First-principles data

* tetragonal ordered Sr1.5Ca0.5Zn(110) surface (#99), film thickness 8.1 Å: r²SCAN E_vac − E_F 2.74 eV
* tetragonal FeCuSr2O3S(100) surface (#129), film thickness 5.8 Å: r²SCAN E_vac − E_F 3.24 eV
* rhombohedral GeBi2Te4 (#166), Y on the Bi site (Y(Bi)), 25% Y-doped: HISS calculated largest gap near E_F 1.116 eV, calculated HOMO-LUMO gap 1.116 eV [measured: undoped GeBi2Te4 (R-3m): band gap = 0.18 eV]
* tetragonal Fe2YBSi (#107), neutral Si-on-B antisite defect (Si(B)), 25-site supercell, all Δμ = 0 relative to the elemental phases: GGA-PBEsol (remark: doubtful: it relaxed to a cell whose proportions differ from the given one's by over 8%) formation energy -0.76 eV